Calculated properties

rutile cell of 8 TiO2 formula units with 2 Ti replaced with Sc and 1 O atom removed, most stable candidate in the search, (101) layer of P1 symmetry locked in plane to the RuO2 lattice, rutile prototype axes / LDA (remark: not checked against measurements; undoped rutile TiO2 comes out much too soft; includes local shifts around the defects) / average polar shift of Ti in the a direction 0.044 Å / b component of the average Ti polar displacement 0.042 Å / site-averaged Ti polar displacement δc 0.000 Å / point-charge polarization with formal ionic charges 6.1 μC cm⁻²
(Be, W) co-doped anatase TiO2 (1 Be_Ti + 1 W_Ti in 8 f.u.), lowest-energy configuration found, zero stress, space group P1, axes of the ideal anatase cell with a ≤ b / r2SCAN+rVV10 (remark: not checked against measurements; includes local shifts around the defects) / average polar shift of Ti in the a direction 0.007 Å / b component of the average Ti polar displacement 0.026 Å / site-averaged Ti polar displacement δc 0.031 Å
rutile cell of 8 TiO2 formula units with 2 Ti replaced with Al and 1 O atom removed, lowest-energy config. found, (001) film, ε_biaxial = 0%, SG Cm, ideal rutile axes a ≤ b / LDA (remark: not checked against measurements; undoped rutile TiO2 comes out much too soft; includes local shifts around the defects) / average polar shift of Ti in the a direction 0.033 Å / b component of the average Ti polar displacement 0.033 Å / site-averaged Ti polar displacement δc 0.041 Å / point-charge polarization with formal ionic charges 11.5 μC cm⁻²
TiO2 (rutile), (110) film clamped to the lattice of IrO2, space group Cmm2, the ideal rutile cell's axes a ≤ b / LDA (remark: not checked against measurements; undoped rutile TiO2 comes out much too soft) / average polar shift of Ti in the a direction 0.000 Å / b component of the average Ti polar displacement 0.000 Å / site-averaged Ti polar displacement δc 0.206 Å